Simulation summary

rev-vdW-DF2 run on transition state for P diffusion into the stepped Ir(211) surface, 1.4 × 10¹⁴ P atoms/cm², between the preferred subsurface site in the top 2.15 Å and the preferred site 2.15–4.3 Å deep (remark: the saddle leads to a state with a displaced host atom) finished: P z-coordinate relative to the top atoms of the clean slab (positive towards vacuum) = -3.51 Å, nearest-neighbor P–Ir distance = 2.17 Å, P Bader charge = 0.60 e
rev-vdW-DF2 run on Si/Ti-terminated TiSi(210) with P in a subsurface interstitial position, axes b < c < a, 1.0 P atoms/nm², most stable site up to 2.15 Å deep (remark: metastable, as a structure with a displaced host atom lies over 1 eV lower) finished: P z-coordinate relative to the top atoms of the clean slab (positive towards vacuum) = -1.39 Å, nearest-neighbor P–Ti distance = 2.22 Å, nearest-neighbor P–Si distance = 2.33 Å, P Bader charge = -1.44 e
rev-vdW-DF2 run on interstitial P in the subsurface of Si-terminated Mo3Si(110), 1.5 phosphorus atoms per nm², in the most stable of the sites lying up to 2.15 Å under the surface (remark: a host atom moved far off its site; metastable, as a structure with a displaced host atom lies lower) finished: P z-coordinate relative to the top atoms of the clean slab (positive towards vacuum) = -0.71 Å, nearest-neighbor P–Mo distance = 2.24 Å, nearest-neighbor P–Si distance = 2.28 Å, P Bader charge = -0.93 e